Computed values

Q: What does DFT-r2SCAN give for the recoil ejection of HfF from the surface of initially bare monoclinic HfO2(-111), then modified (O replaced by 2 F: 0.8 per nm²) (kick along the outward normal to the group HfF as a whole with ligands that it shared with its neighbours, which has 5 Hf-O, 1 Hf-F and 1 F-Hf bonds to the surface and whose Hf lies 1.23 Å below the highest atom, 1.31 nm² cell at 0 K)?
A: The mean Bader charge on the bonded F neighbors before the kick is -0.76 e, the mean Bader charge on the bonded Hf neighbors before the kick is 2.64 e and the mean Bader charge on the bonded O neighbors before the kick is -1.30 e.

Q: What does DFT-r2SCAN give for a Ga atom (neighbours O at 1.79, 1.83 and 1.89 Å; H at 1.58 Å; nearest metal Zn at 2.90 Å; 1.58 Å from the defect) at interstitial H (charge -1; as H on metal; nearest metals Ga at 1.6 Å, Zn at 2.0 Å, Ga at 2.7 Å, Ga at 2.8 Å and Zn at 3.0 Å) in non-crystalline InGaZnO4 formed by cooling at 3 kelvin per picosecond (remark: such values missed their lab check; a learned potential made the glass; usually not the lowest form at this charge)?
A: The ⁷¹Ga NMR quadrupolar coupling parameter C_Q is 20.9 MHz and the electric field gradient asymmetry parameter is 0.88.

Q: What does DFT-PBEsol give for Mo cluster with 2 atoms on H-covered Si(110), at one H per top Si atom (lowest-energy structure found, surface reactions included) (remark: the same calculation in r2SCAN+rVV10 missed its lab check; it reacts with the surface, and a lower structure may well be missing)?
A: The cluster binding energy per atom vs. separated adatoms on the surface (positive = bound) is 0.08 eV, the energy per metal atom referenced to the bulk phase of the metal is 2.36 eV and the Eb/n relative to isolated gas-phase atoms (positive = bound) is 4.76 eV.

Task: estimate the r²SCAN+rVV10 result for BEt3 adsorbed on hydroxylated α-Al2O3(0001), with 15.3 bridging OH per nm² (coverage 0.73 × 10¹⁴ cm⁻², molecular state).
Answer: shortest nonbonded C···H distance between adsorbate C and surface H 2.44 Å